Calculated properties

## IrPtSn4 [No. 123]
PBEsol results
density of states within about 0.2 eV of the Fermi level: 0.239 states/eV per atom
shear modulus (Hill average): 37.60 GPa
Young's modulus (Hill average): 102.1 GPa
elastic constant C11: 169.1 GPa
elastic constant C12: 99.81 GPa
elastic constant C13: 90.74 GPa

## GeSi3C3Sn [No. 1], substitutional N on the C site (NC) (site 6 of 6), 1/12 substitution
PBEsol results
substitution energy: -0.66 eV

## TiTaMoRu [No. 216], substitutional Hf on the Ta site (HfTa), 1/8 substitution
r²SCAN+D3(BJ)-ATM results
substitution energy: 0.29 eV

## O1-NiO2 [P-3m1]
r²SCAN+D3(BJ) results
remark: doubtful
lattice constant c: 4.399 Å

## Sc2AgAuSn2S8 [No. 44]
r²SCAN results
volume: 22.1 Å³ per atom

## SnO [Pca21]
HISS results
calculated smallest direct gap: 3.082 eV
hole mass (harmonic mean over directions): 0.730 m_e
experimental value: SnO (P4/nmm): smallest direct gap 2.27 eV

## FrCu3S2 [P-3m1], neutral O interstitial, 36-atom cell
HSE06 results
calculated widest gap near the Fermi level: 1.516 eV
calculated gap between filled and empty levels: 0.000 eV
net spin moment of the cell: 2 μB
largest spin moment on one atom: 0.472 μB

## NbSnTeS2Se [Cm]
r²SCAN-L results
remark: doubtful: it includes the strain energy of another functional's geometry
energy of mixing from NbSnS3Se and NbSnTe3Se in the Pm structure: 23.23 meV/atom

## In2F3 [No. 12], (010) slab, 6.5 Å thick
AM05 results
surface energy: 0.29 J/m²

## Cd4SiSe6 [No. 9], substitutional In on the Si site (InSi), 1/4 substitution
LDA results
remark: doubtful
net spin moment of the cell: 0.249 μB
largest spin moment on one atom: 0.102 μB

## HfFe6Ga6 [No. 71]
BEEF-vdW results
density of states within about 0.4 eV of the Fermi level: 0.602 states/eV per atom
spin polarisation near the Fermi level: -22.10 %
largest spin moment on one atom: 1.924 μB

## CsGeTaS5 [No. 2], (010) slab, 13.2 Å thick
HSE06 results
calculated smallest direct gap: 2.092 eV

## In2Al3Sb5 [No. 8], substitutional Ga on the In site (GaIn), 1/6 substitution
r²SCAN results
substitution energy: 0.03 eV

## Zr3SiN [Cmcm], In substituting for Si, 1 in 6
r²SCAN results
density of states within about 0.4 eV of the Fermi level: 0.470 states/eV per atom

## 4Hb-TaS2 [No. 194], substitutional Cd on the Ta site (CdTa) (site 2 of 2), 1/12 substitution
HSE06+D3(BJ) results
substitution energy: 4.20 eV

## ZrTi4Mn [C2/m]
r²SCAN+rVV10 results
density of states within about 0.4 eV of the Fermi level: 0.875 states/eV per atom

## Ti3Pd3Ge2Si [No. 189]
HSE06 results
density of states within about 0.2 eV of the Fermi level: 0.201 states/eV per atom

## TaNb2Si2 [No. 127]
PBEsol results
elastic constant C33: 316.7 GPa
elastic constant C44: 142.1 GPa
highest zone-centre vibration of the computed cell: 474.7 cm⁻¹
energy of mixing from Nb3Si2 and Ta3Si2 in the P4/mbm structure: -22.36 meV/atom
Poisson's ratio (Hill average): 0.255
longitudinal speed of sound in a polycrystal: 6.470 km/s

## Fe6Pt2PdNi [No. 99], substitutional Ga on the Pt site (GaPt) (site 2 of 2), x_Ga = 25%
v2-sregTM results
density of states within about 0.4 eV of the Fermi level: 0.793 states/eV per atom
spin polarisation near the Fermi level: -55.26 %
net spin moment of the cell: 36.43 μB
largest spin moment on one atom: 2.917 μB

## Li2S [Pnma], neutral Li vacancy (4-fold site), 48-atom cell
HSE06 results
calculated widest gap near the Fermi level: 4.913 eV
calculated gap between filled and empty levels: 0.000 eV

## YScAuAg [No. 216], neutral antisite Sc on the Au sublattice (ScAu), 32-atom host supercell, chemical potentials taken from the elemental phases
r²SCAN results
defect formation energy: 2.38 eV

## Pd4CuSn [C2/m], (010) surface, 12.9 Å film
HSE06 results
remark: doubtful
density of states within about 0.2 eV of the Fermi level: 0.287 states/eV per atom

## CaPS3 [R-3], sheet, 1 layer
r²SCAN+D3(BJ) results
cleavage energy: 0.25 J/m²

## YTiSi2O7 [No. 5], neutral missing O atom (VO) (site 2 of 4), 33-atom supercell
HSE06 results
calculated gap between filled and empty levels: 2.946 eV
net spin moment of the cell: 3 μB
largest spin moment on one atom: 0.773 μB

## Ca2Ga3Al [No. 8]
PBEsol results
remark: without LO-TO splitting
top optical phonon: 291 cm⁻¹

## Au3InSb2 [I4/mmm], (110) surface, 8.4 Å film
HSE06 results
remark: doubtful: it includes the strain energy of another functional's geometry
surface energy: 0.34 J/m²

## NbMoRuC [No. 187], substitutional Zr on the Nb site (ZrNb), 1/8 substitution
HSE06 results
density of states within about 0.4 eV of the Fermi level: 0.467 states/eV per atom

## MgSc2B6 [No. 191], (10-10) slab, 18.6 Å thick
vdW-DF-cx results
remark: doubtful: it includes the strain energy of another functional's geometry
surface energy: 3.20 J/m²

## HfNb2Sn [No. 11], (010) slab, 5.4 Å thick
HSE06 results
work function: 3.83 eV

## ZrVSnSe6 [No. 8], 2D form, 2 layers thick
r²SCAN+D3(BJ) results
remark: doubtful
work function: 5.88 eV

## Ag2Al [No. 129], (100) slab, 5.7 Å thick
r²SCAN results
work function: 4.43 eV

## 9M-BaIrO3
PBEsol results
density of states within about 0.4 eV of the Fermi level: 0.486 states/eV per atom
spin polarisation near the Fermi level: -9.60 %
largest spin moment on one atom: 0.444 μB